Calculated properties

The reaction [C8H17S]* + HfCp(NMe2)3 → NMe2* + [C8H17S]Hf(C5H5)(NMe2)2 (HfCp(NMe2)3 = (cyclopentadienyl)tris(dimethylamido)hafnium) at a full inhibitor layer of 1-octanethiol (bound by OctSH + OH* → C8H17S* + H2O; 4.2 per nm²), less one molecule per cell, on amorphous HfO2 with 6.7 OH per nm² (1.19 nm² cell, gas at 10 Pa) was studied in transition-state theory on rev-vdW-DF2//r2SCAN+rVV10 (remark: not checked against measurements; from a constrained structure, not a true saddle; one patch of a glass that a learned potential made; with estimated vibrations), where its Arrhenius activation energy for reaction from the adsorbed state (250 °C) equals 1.36 eV, its log k (base 10, k in s⁻¹) for the surface reaction from the adsorbed state at 250 °C equals -5.0, its log10 of the backward rate constant (s⁻¹) at 250 °C equals 3.6 and its log10 of the reaction probability at 250 °C equals -17.7.
The reaction [C4H11O3Si]* + Mo(CO)6 → [C4H11O3Si]Mo(CO)5* + CO at a full inhibitor layer of butyltrihydroxysilane (bound by Si(nBu)(OH)3 → SiC4H11O3* + ½ H2; 5.6 per nm²), less one molecule per cell, on pristine (100) surface of TiN (10 Pa gas pressure, 1.78 nm² cell) was studied in transition-state theory on rev-vdW-DF2//r2SCAN+rVV10 (remark: not checked against measurements; a higher saddle may lie on the way; a structure isn't fully relaxed; from a constrained structure, not a true saddle; its electronic state is in doubt; with estimated vibrations), where its Arrhenius activation energy for reaction from the adsorbed state (250 °C) equals 3.11 eV and its log k (base 10, k in s⁻¹) for the surface reaction from the adsorbed state at 250 °C equals -19.4.